Simulation summary

Calculations on TlAlPAs (R3m) with PBEsol+D3 yield a bulk modulus of 65 GPa.
Calculations on YBiAl2O6 (P-3m1) with MACE-MPA-0 (machine-learned potential) yield a bulk modulus of 166 GPa.
Experiment gives Ti (hcp, P63/mmc) a bulk modulus of 108 GPa. With LAK, we obtain for Ti (Fm-3m, no. 225) a bulk modulus of 108 GPa.
With SevenNet-0 (machine-learned potential), we obtain for Zr2CSe MAX phase (P63/mmc) a bulk modulus of 134 GPa.
Calculations on Li2AuAl3O6 (C2/m) with SevenNet-l3i5 (machine-learned potential) yield a bulk modulus of 142 GPa.
Calculations on intermetallic Li4Cd2PbSn (R-3m, no. 166) with SevenNet-l3i5 (machine-learned potential) yield a bulk modulus of 31 GPa.
Calculations on anti-Ruddlesden-Popper Bi2Ba4O with PBEsol yield a bulk modulus of 36 GPa.
Calculations on the copper manganese hafnium sulfide Cu2MnHfS4 (I-42m, no. 121) with MACE-MPA-0 (machine-learned potential) (remark: not the ground state) yield a bulk modulus of 70 GPa.
With Stillinger-Weber (force field), we obtain for Cd2Zn3SeTe4 (R3m) a bulk modulus of 50 GPa.
Calculations on the indium gold antimonide InAuSb2 (R3m, no. 160) with PET-MAD-S 1.6 (machine-learned potential) yield a bulk modulus of 52 GPa.
With PBE, we obtain for half-Heusler ZnLiP a bulk modulus of 64 GPa.
Calculations on L10 HgPt with PET-OMat-S (machine-learned potential) yield a bulk modulus of 142 GPa.
With PET-OMat-S (machine-learned potential), we obtain for L12 Fe3Pt (Pm-3m) a bulk modulus of 133 GPa.
Calculations on InGa4AlP6 (P3m1) with MACE-MPA-0 (machine-learned potential) yield a bulk modulus of 79 GPa.
Calculations on the actinium nitride AcN (P63mc, no. 186) with r2SCAN yield a bulk modulus of 80 GPa.
With r2SCAN, we obtain for L12 Ru3Nb (at 7.5 GPa) a bulk modulus of 323 GPa.
With Stillinger-Weber (force field), we obtain for Hg6STe5 (Cm, no. 8) a bulk modulus of 45 GPa.
Calculations on the gallium indium phosphide Ga5InP6 (P3m1, no. 156) with PET-MAD-S 1.6 (machine-learned potential) yield a bulk modulus of 75 GPa.
With SevenNet-l3i5 (machine-learned potential), we obtain for Cd6SSe5 (R3, no. 146) a bulk modulus of 47 GPa.
With PBE, we obtain for the ruthenium niobium oxide RuNbO4 (Cmmm, no. 65) a bulk modulus of 228 GPa.
Calculations on ordered GaP0.8As0.2 (I-4, no. 82) with GFN1-xTB (tight binding) yield a bulk modulus of 67 GPa.
Experimentally, Ni (Fm-3m) has a bulk modulus of 177.3 GPa (fcc). With PBE, we obtain for Ni (Fm-3m) a bulk modulus of 196 GPa.
Calculations on the cadmium zinc telluride Cd2ZnTe3 (I-4m2, no. 119) with vdW-DF2 yield a bulk modulus of 30 GPa.
With SevenNet-0 (machine-learned potential), we obtain for Sn2ZrGeO8 (Cmm2, no. 35) a bulk modulus of 183 GPa.